Calculated properties

Calculations on the Rh interstitial (Rh_i) in monoclinic HfO2 (net spin 0 μB at charge +3 and 1 μB at charge +2) with DD-r2SCAN (remark: a lower electronic state was found; such values missed their lab check) yield an E(q = +3, R_eq of q = +2) − E(q = +3, R_eq of q = +3) of 1.70 eV, a mean number of phonons emitted (Huang–Rhys factor) on relaxing in charge state +3 from the charge +2 geometry of 44, an energy of the effective phonon mode at charge +3, 1D configuration coordinate for the +3/+2 transition of 35 meV, an E(q = +2, R_eq of q = +3) − E(q = +2, R_eq of q = +2) of 2.29 eV, a mean number of phonons emitted (Huang–Rhys factor) on relaxing in charge state +2 from the charge +3 geometry of 59 and an energy of the effective phonon mode at charge +2, 1D configuration coordinate for the +3/+2 transition of 36 meV. Calculations on Os on Ga's site in wurtzite GaN (space group P63mc) (net spin 0 μB at charge +1 and 1 μB at charge 0) with DD-r2SCAN (remark: such values missed their lab check) yield an E(q = +1, R_eq of q = 0) − E(q = +1, R_eq of q = +1) of 0.70 eV, a mean number of phonons emitted (Huang–Rhys factor) on relaxing in charge state +1 from the charge 0 geometry of 20, an energy of the effective phonon mode at charge +1, 1D configuration coordinate for the +1/0 transition of 30 meV, an E(q = 0, R_eq of q = +1) − E(q = 0, R_eq of q = 0) of 0.63 eV, a mean number of phonons emitted (Huang–Rhys factor) on relaxing in charge state 0 from the charge +1 geometry of 18 and an energy of the effective phonon mode at charge 0, 1D configuration coordinate for the +1/0 transition of 29 meV.